Computed values

compound  symmetry  system  functional  energy of formation [eV]
La2MoO6  P21/c  neutral Mo vacancy, 36-atom cell, from the pure elements  r2SCAN meta-GGA  15.0